Calculated properties

Compound, Case, Theory, Remark, Result
ferroelectric o-phase (Pca21) Hf0.5Zr0.5O2 (111) layer between two grounded Ru (0001) contacts, "6 cation planes thick, ordered alloy, hcp Ru strained to fit the film, abrupt single-domain model, polarization counted from cubic fluorite, with In in place of all the outermost cations and 1/2 O removed for each outermost cation at its top interface, polarized away from the top interface", LDA on r2SCAN+rVV10 geometries, not checked against measurements, out-of-plane electric field in the film (negative if it opposes the polarization) -4.5 MV/cm
rutile GeO2, "silicon–vacancy complex (SiGe–VO), charge +1, spin 1/2, about C2v symmetry, nucleus: Ge with 6 O at 1.87 to 1.91 Å, 3.42 Å from the atom with the most spin, mean of 4 alike", HSE06, this charge is never the stable one; the isotropic part lacks core polarization, principal ⁷³Ge hyperfine value (smallest in size) -10.9 MHz; principal ⁷³Ge hyperfine value (middle in size) -10.9 MHz; principal ⁷³Ge hyperfine value (largest in size) -11.8 MHz